Crystal, Case, Method, Remark, Result
neutral Ge–O bond hydrolysis in GeCl3–OGeH3 (GeO2 cluster model) in water, "+3 explicit H2O, pure H2O, associative", ωB97M-V/C-PCM//B3LYP-D4, this method missed its lab check; the change with temperature is unreliable; the vibrations don't confirm a saddle, base-10 logarithm of the per-bond Eyring rate (s⁻¹) in neat water at 80 °C 5.7; base-10 logarithm of the per-bond Eyring rate (s⁻¹) in neat water at 160 °C 5.4
amorphous SiO2 with 4.1 OH per nm², "reaction Mo(CO)6 → Mo(CO)5* + CO at a full inhibitor layer of CF3COOH (bound by CF3COOH + OH* → C2O2F3* + H2O; 3.4 per nm²), 1.45 nm² cell", HSE06-D3(BJ)//r²SCAN+rVV10, not checked against measurements; one patch of a glass that a learned potential made; the slab has a lower form, "reaction energy from the separated reactants to the adsorbed products 1.03 eV; overall reaction energy, separated reactants to separated products 1.18 eV"
"missing oxygen atom in amorphous In-Ga-Zn oxide with In, Ga and Zn in the atomic ratio 2:1:2", model 7 (161 atoms/cell), HISS, a learned potential made the glass; not checked against measurements; the highest saddle's energy is only estimated, "long-range migration barrier from the lowest-energy site, charge state +2 1.59 eV"
asymmetric 22.6° grain boundary (13 -11 3)/(7 13 -9) (Σ13) in fcc Cu, -, r²SCAN + Landauer transport, this method missed its lab check; a form of nearly equal energy has another resistance, resistance-area product 0.184 fΩ m²; average reflection probability R for electrons incident from the (13 -11 3) grain 19.1 %; average reflection probability R for electrons incident from the (7 13 -9) grain 15.7 %; Landauer conductance per unit cross-sectional area 0.9440 ×10¹⁵ S/m²